Calculated properties

wurtzite GaN, iron interstitial defect, charge +3, spin 5/2, about C3v symmetry, nucleus: Ga with 4 N at 1.93 to 2.02 Å, 4.21 Å from the atom with the most spin, mean of 3 alike / r2SCAN on HSE06 geometries (remark: the isotropic part lacks core polarization; in a test radical the isotropic part was over 25% off the all-electron value) / ⁶⁹Ga isotropic hyperfine coupling: 1.36 MHz / ⁶⁹Ga anisotropic hyperfine parameter b (A∥ = a + 2b): 0.80 MHz
monoclinic Ga2O3, hydrogen interstitial defect neighboring a gallium-site vacancy, charge -1, spin 1/2, on the Ga site with 4 O at a mean 1.84 Å, about Cs symmetry, nucleus: Ga with 4 O at 1.83 to 1.87 Å, 3.24 Å from the atom with the most spin, mean of 2 alike / r2SCAN on HSE06 geometries (remark: the isotropic part lacks core polarization; in a test radical the isotropic part was over 25% off the all-electron value) / ⁶⁹Ga isotropic hyperfine coupling: -3.54 MHz / ⁶⁹Ga anisotropic hyperfine parameter b (A∥ = a + 2b): 0.41 MHz